Calculated properties

r2SCAN + T-matrix and Boltzmann transport predicts that a S-for-O substitution (S_O) in beta-gallium(III) oxide (C2/m, No. 12) (threefold (two octahedral Ga neighbors) O site, neutral, averaged over directions) (remark: this method missed its lab check) has a lattice thermal conductivity κ_L (300 K, 1e17 defects/cm³) of 18.7 W/(m·K), a k_L (300 K, defect conc. 1e18 cm⁻³) of 18.7 W/(m·K), a lattice heat conductivity for 1 × 10¹⁹ defects per cubic centimeter at room temperature of 18.6 W/(m·K), a κ_latt(300 K) at a defect concentration of 1×10²⁰ cm⁻³ of 17.4 W/(m·K) and a 300 K lattice thermal conductivity at a defect density of 1E21 cm-3 of 12.6 W/(m·K).